Computed values

[Boltzmann equation in PET-OMat, on a structure that the potential relaxed and DFT didn't] CaCu(SeO3)2 (C2/c, no. 15), temperature: 300 (remark: without scattering by spins): average phonon thermal conductivity at 300 K from Boltzmann transport with an ML potential = 2.06 W/mK, lattice thermal conductivity along the most conductive direction at 300 K from the Boltzmann transport equation with a machine-learned potential = 2.78 W/mK, LTC in the most thermally resistive direction at 300 K from the phonon Boltzmann equation with MLIP force constants = 1.20 W/mK, κ_ph anisotropy ratio (max/min, 300 K, MLFF + BTE) = 2.31, orientation-averaged phonon thermal conductivity at 300 K excluding phonon-isotope scattering (BTE with MLIP force constants) = 2.07 W/mK, lattice thermal conductivity along the a axis at 300 K from the Boltzmann transport equation with a machine learning interatomic potential = 1.35 W/mK
[r2SCAN, harmonic] PrPt8P2 (C2/m, no. 12): upper limit of the r2SCAN phonon spectrum = 441 cm^-1, r2SCAN frequency of the softest cell-doubling mode (imaginary shown as negative) = 38 cm^-1, upper-to-lower edge frequency ratio of the lowest phonon band gap (r2SCAN, 1 if no gap) = 1.6, RMS displacement of Pt along one axis at 0 K (r2SCAN) = 0.03111 Å, Pt-sublattice mean force constant at the r2SCAN level = 159 N/m, RMS displacement of Pt along one axis at 298 K (r2SCAN) = 0.076 Å
[G0W0 with spin-orbit coupling] TiGeTe6 (C2/m, no. 12): theoretical band gap E_g = 0.59 eV
[r2SCAN+rVV10] LaRu2Ge2 (I4/mmm, no. 139): ρ = 8.68 g/cm³, formation energy ΔE_cp relative to the most competing phases = -122 meV atom⁻¹, cohesive energy per atom = 5.89 eV atom⁻¹, Fermi-level density of states = 0.38 per eV per atom